Computed values

## tetragonal ZrO2:Lu,Nb (P42/nmc, 6.25% Lu and 6.25% Nb relative to all cations), σ = 0, single SQS configuration, Zr28Lu2Nb2O64
DFT (PBEsol) results
remark: not checked against measurements
average ion-clamped dielectric constant ε∞: 5.60